At the HSE06+D3(BJ) level, Hf1 Se6 Sn1 Ta1 (space group Cm, #8) shows an average DOS within approximately ±0.2 eV of the Fermi level of 0.194 states/eV per atom.
According to HSE06, La1 P1 S1 Zn1 (space group R3̄m, #166) has a computed largest spacing between adjacent energy levels near the Fermi level of 1.004 eV and a computed energy gap between occupied and unoccupied states of 1.004 eV.
At the PBEsol level, Al1 Co1 Li1 Nb1 (space group F4̄3m, #216) shows a longitudinal acoustic velocity (polycrystalline average) of 6.926 km/s, a shear sound speed (polycrystalline) of 4.081 km/s and a Debye temperature from elastic wave velocities of 575.5 K.
At the r2SCAN level, the (112̄0) surface plane of In1 Sb1 Se2 (space group R3̄m, #166) (t_film = 14.6 Å) shows a γ_surf of 0.31 J/m^2.
According to AM05, Sc6Ir5 (space group Immm) has a computed band gap of 0.00 eV.
According to HSE06, a neutral Hf vacancy (next to 2 Hf, 2 In and 10 Zn) in Hf2Zn3In (space group Fmmm) (36-atom cell) has an average DOS within approximately ±0.4 eV of the Fermi level of 0.391 states/eV per atom.
According to PBEsol, PdFe4Pt2 (space group Cm) has an average DOS within approximately ±0.4 eV of the Fermi level of 0.921 states/eV per atom, a spin polarization around the Fermi energy of -42.89 % and a highest spin magnetic moment among all atomic sites of 2.842 Bohr magnetons.
According to PBEsol, Fe substituting for Ni in Hf3NiSi3 (space group C2/m) (1 in 6) has an energy of substitution of 0.47 eV.
At the MACE-MPA-0 (machine-learned potential) level, the (101) surface of Ni3InAl2 (space group P4/mmm) (11.1 Å film) shows a γ_surf of 1.64 J/m^2.
At the SevenNet-0 (machine-learned potential) level, Mo5 Nb1 Pt2 (space group P4̄m2, #115) shows a bulk modulus K of 244 GPa.
At the MACE-MPA-0+D3(BJ) (machine-learned potential) level, RbK2OsO4 (space group I-4m2) shows a volume per atom of 18.1 Å³ per atom.
At the HSE06 level, the (010) surface of CdZn3S4 (space group Pmn21) (13.4 Å film) shows a conduction band minimum below the vacuum level of 3.67 eV.
According to PBEsol, a bromine atom occupying an oxygen lattice site (site 1 of 2) in tavorite FeSO₄F (space group C2/c, #15) (1-in-16 replacement) (remark: not the ground state) has a M_tot per cell of 19 Bohr magnetons and a highest spin magnetic moment among all atomic sites of 3.868 Bohr magnetons.
According to r2SCAN, Fe4 S3 Se3 (space group R32, #155) has a total magnetic moment per atom of 1.06 μ_B/atom.
At the optB88-vdW level, the (100) surface plane of As1 Ba1 Mn2 P1 (space group I4mm, #107) (t_film = 7.6 Å) shows a work function φ of 3.36 eV.
According to rMS-RPBEl, Ti2Rh3 (space group I4/mmm) has an average DOS within approximately ±0.2 eV of the Fermi level of 0.702 states/eV per atom.
According to r2SCAN, Ir27 Rh1 Ti4 (space group Cmmm, #65) has an average DOS within approximately ±0.4 eV of the Fermi level of 0.708 states/eV per atom.
According to r2SCAN+SOC, the (112̄0) surface plane of Ba1 Ir1 (space group P6₃/mmc, #194) (t_film = 5.3 Å) (remark: doubtful: it includes the strain energy of another functional's geometry) has a γ_surf of 0.56 J/m^2.
According to HSE06, the (010) surface of LiCaGaN2 (space group P21/c) (3.4 Å film) has a computed band gap of 2.31 eV.
At the r2SCAN level, a neutral vacancy on the manganese sublattice (site 2 of 2) in Cs2 Mn3 Te4 (space group Ibam, #72) (calculated in a cell of 36 atoms) (remark: not the ground state) shows a computed largest spacing between adjacent energy levels near the Fermi level of 1.024 eV and a computed energy gap between occupied and unoccupied states of 0.000 eV.
At the PET-OMat-S (machine-learned potential) level, a niobium atom occupying a hafnium lattice site (site 2 of 3) in Hf3 S4 Te2 (space group P3m1, #156) (1-in-12 replacement) (remark: doubtful: it includes the strain energy of another functional's geometry) shows an energy of substitution of 2.42 eV.
According to r2SCAN, the (0001) surface plane of Al4 Co1 Pt2 (space group R3̄m, #166) (t_film = 6.8 Å) (remark: doubtful: the average over energy may be far from the value at the Fermi level itself, and can even change the other way) has an average DOS within approximately ±0.2 eV of the Fermi level of 0.211 states/eV per atom.
According to rMS-RPBEl, a nanosheet of Au1 Co1 F6 (space group P1̄, #2) (2 layers thick) has a conduction band minimum below the vacuum level of 7.05 eV.
At the PET-OMat-S (machine-learned potential) level, Ag1 Mg4 Pd1 Pt2 (space group R3̄m, #166) shows a softest optical mode frequency at q = 0 (negative if unstable) of 66.12 cm⁻¹.